DFT results

crystal & case & method & frozen-ion piezoelectric stress coefficient e33 [C m⁻²] & internal-strain contribution to the piezoelectric constant e33 [C m⁻²] & C33 (clamped-ion) [GPa] \\
\hline
polar orthorhombic (Pca21) HfO2 with Y on 12.5% of the cation sites and compensating vacancies on 3.12% of the O sites & (001) film at +2% biaxial strain, one quasi-random Hf28Y4O62 cell, single domain, axis 1 the long one and 3 along the polarization as counted from fluorite & r2SCAN+rVV10 & 0.46 & -2.29 & 409 \\
polar orthorhombic (Pca21) Hf0.5Zr0.5O2 with La on 6.25% of the cation sites and W on 3.12% of the cation sites & zero stress, single Zr15Hf14La2WO64 SQS, single domain, axis 1 ∥ long axis, axis 3 ∥ P (fluorite reference) & r2SCAN+rVV10 & 0.63 & -2.38 & 428 \\
polar orthorhombic (Pca21) Hf0.5Zr0.5O2 with Y on 12.5% of the cation sites and Mo on 6.25% of the cation sites & stress-free, one quasi-random Hf13Zr13Y4Mo2O64 cell, single domain, axis 1 the long one and 3 along the polarization as counted from fluorite & r2SCAN+rVV10 & 0.61 & -2.42 & 428 \\
polar orthorhombic (Pca21) HfO2 with Al on 6.25% of the cation sites and W on 3.12% of the cation sites & zero stress, single Hf29Al2WO64 SQS, single domain, axis 1 ∥ long axis, axis 3 ∥ P (fluorite reference) & r2SCAN+rVV10 & 0.58 & -2.30 & 463 \\